{"compound": "Ru(EtCp)2 adsorbed on hydroxylated wurtzite ZnO(10-10), with 3.0 terminal OH, 3.0 bridging OH and 3.0 H2O per nm²", "system": "molecular adsorbate, areal density 0.75 nm⁻²", "method": "r2SCAN+rVV10", "remark": "not checked against measurements", "Ead (negative values indicate attraction to the surface) [eV]": -0.97}
{"compound": "CrCp2 adsorbed on α-cristobalite SiO2(101) with 4.9 single silanols per nm²", "system": "coverage 0.61 per nm², intact", "method": "ωB97M-V//r2SCAN+rVV10", "remark": "the same calculation in r2SCAN+rVV10 missed its lab check", "Ead (negative values indicate attraction to the surface) [eV]": -0.78}
{"compound": "HCl on Ru(0001) with every fcc hollow filled by H", "system": "molecular adsorbate, areal density 0.99 nm⁻²", "method": "RPA@PBEsol//r2SCAN+rVV10", "remark": "not checked against measurements", "Ead (negative values indicate attraction to the surface) [eV]": -0.10}
{"compound": "SiF2 adsorbed on Cl-terminated Si(100)-(2×1) with one Cl per dimer atom", "system": "molecular adsorbate, areal density 0.85 nm⁻²", "method": "HSE06-D3//r2SCAN+rVV10", "remark": "not checked against measurements; at best metastable, as a reacted form is lower in r2SCAN+rVV10", "Ead (negative values indicate attraction to the surface) [eV]": -0.25}
{"compound": "bis(N,N'-diisopropylacetamidinato)magnesium adsorbed on hydroxylated α-Al2O3(0001), with 15.3 bridging OH per nm²", "system": "molecular adsorbate, areal density 0.73 nm⁻²", "method": "r2SCAN+rVV10", "remark": "not checked against measurements", "Ead (negative values indicate attraction to the surface) [eV]": -1.65}
{"compound": "MoO2Br2 adsorbed on Mo(110) with an H precoverage of 5.3 nm⁻²", "system": "periodic surface cell of 1.12 square nanometres", "method": "optB88-vdW//rev-vdW-DF2", "remark": "the same calculation in rev-vdW-DF2 missed its lab check on clean surfaces; it may split as it lands", "adsorption energy, with more negative values meaning stronger binding [eV]": -5.26, "E_ads − E_ads(clean surface), positive if weaker [eV]": 0.11}
{"compound": "adsorbed BCl3 on a bare monoclinic HfO2 (-111) surface", "system": "molecular adsorbate, areal density 0.76 nm⁻²", "method": "RPBE-D3//r2SCAN+rVV10", "remark": "not checked against measurements", "Ead (negative values indicate attraction to the surface) [eV]": -2.29}
{"compound": "Zr(NEtMe)4 adsorbed on bare anatase TiO2(101)", "system": "molecular adsorbate, areal density 0.52 nm⁻²", "method": "HSE06-D3//r2SCAN+rVV10", "remark": "not checked against measurements; partly dissociated, with a bond stretched by over 18%", "Ead (negative values indicate attraction to the surface) [eV]": -3.51}